{"formula": "Au2CdGe2Na(100) slab", "sg": "Imm2", "case": "6.4 Å film", "xc": "PET-OMat-S (machine-learned potential)", "E_surf [J m⁻²]": 0.52}
{"formula": "3C-AlN(110) slab", "case": "9.3 Å film", "xc": "r2SCAN", "theoretical bandgap energy [eV]": 3.16, "measured": "bulk AlN (zincblende, F-43m): band gap 5.4 eV (0 K)"}
{"formula": "MoO6W", "sg": "Pmn21", "case": "two-dimensional structure, 1 layer", "xc": "rVV10", "theoretical bandgap energy [eV]": 1.23}
{"formula": "Hf3TiN4", "sg": "P-1", "case": "V substituting for Hf (site 2 of 2), under +1.5% of biaxial strain in the (010) plane ({110} on the underlying cubic axes), 1 in 12", "xc": "revPBE", "remark": "doubtful: it includes the strain energy of another functional's geometry", "substitutional energy [eV]": 1.54}
{"formula": "Mo2N2RuTi(100) slab", "sg": "Imm2", "case": "6.3 Å film", "xc": "PBE", "density of states within about 0.2 eV of the Fermi energy [states/eV per atom]": 0.649}
{"formula": "moganite (O2Si)", "sg": "C2/c", "case": "(001) surface plane, 3.4 Å film", "xc": "non-SCC DFTB (tight binding)", "E_surf [J m⁻²]": 1.03, "measured": "O2Si (amorphous): mean surface energy 0.259 J/m² (296 K, surface enthalpy, dried precipitated silica gel, heat of solution calorimetry)"}
{"formula": "HfN3Ti2", "sg": "I4/mmm", "case": "neutral point defect Hf_Ti, 30-atom cell, from the pure elements", "xc": "PET-OMat-S (machine-learned potential)", "formation energy [eV]": -0.03}
{"formula": "ClLuPY", "sg": "R3m", "xc": "PET-OMAD-S (machine-learned potential)", "remark": "doubtful: it relaxed to a cell whose proportions differ from the given one's by over 8%", "isotropic shear modulus μ (Hill approximation) [GPa]": 25.64, "VRH-averaged elastic modulus E [GPa]": 65.13, "C11 [GPa]": 91.01, "C12 [GPa]": 22.26, "C13 [GPa]": 32.04, "C33 [GPa]": 70.92}
{"formula": "SeSr4Te3", "sg": "Pm-3m", "xc": "PET-OMAD-S (machine-learned potential)", "Debye temperature derived from elastic moduli [K]": 217.5}
{"formula": "ZrSeTe", "sg": "P3m1", "case": "sheet, 1 layer", "xc": "r2SCAN", "vacuum work function [eV]": 4.93}
{"formula": "Cu6NiPt", "sg": "P4/mmm", "case": "point defect Ga_Ni, 1 in 4", "xc": "PBEsol", "density of states within about 0.4 eV of the Fermi energy [states/eV per atom]": 0.393}
{"formula": "orthorhombic NiSi", "sg": "Pnma", "case": "point defect Ga_Si, 1 in 16", "xc": "r2SCAN", "remark": "doubtful: the k-mesh, or the interpolation on it, may be too coarse", "density of states within about 0.4 eV of the Fermi energy [states/eV per atom]": 0.265}
{"formula": "MoS2Te2W", "case": "two-dimensional structure", "xc": "rSCAN", "density of states within about 0.4 eV of the Fermi energy [states/eV per atom]": 0.246}
{"formula": "BrNb4P(110) slab", "sg": "P4mm", "case": "9.5 Å film", "xc": "PBE", "average nearest-neighbor distance ⟨dNN⟩ [Å]": 2.597, "slab thickness between the outermost nuclei [Å]": 8.481, "shortest interatomic distance [Å]": 2.423}
{"formula": "TiSi", "sg": "Cmmm", "case": "Hf substituting for Ti, 6.25% Hf", "xc": "TPSS", "density of states within about 0.4 eV of the Fermi energy [states/eV per atom]": 0.593}
{"formula": "Hf3ZrTi2N6", "sg": "P-1", "case": "neutral N vacancy (next to 3 Hf, 1 Ti and 2 Zr), 24-atom cell, from the pure elements", "xc": "BLYP", "remark": "doubtful: it includes the strain energy of another functional's geometry", "formation energy [eV]": 3.38}